Simulation summary

Crystal, Symmetry, Method, Remark, Hole mass (harmonic mean over directions) [m_e]
Li2AlBS4, "I-4, No. 82", rMGGAC, doubtful, 0.661
Sr2Cu2MgO2Se2, I4/mmm, DFT (r2SCAN), -, 0.661
Fr2Rb4I5Br, C2/m, DFT (r2SCAN), doubtful, 1.539
LiAg2Ga3O6, "C2/m, No. 12", PBEsol+D3(BJ), -, 1.370